Simulation summary

According to r²SCAN, ordered Hf0.5Zr0.5O2 [Cmmm, No. 65] (applied [100]–[001] shear of +0.75%) (remark: doubtful) has a mean electron mass of 0.88 m_e.
According to GGA-PBEsol, Ni6CuGe [P-6m2, No. 187] (+2% [1-100] uniaxial strain) has a volume of 10.9 Å³/atom.
At the PET-OMAD-S (machine-learned potential) level, ScNbN2 [P-6m2, No. 187] shows an energy of formation of -1.70 eV/atom.
At the HISS level, Cd3SnZnTe5 [R3m, No. 160] shows a calculated band gap of 0.00 eV.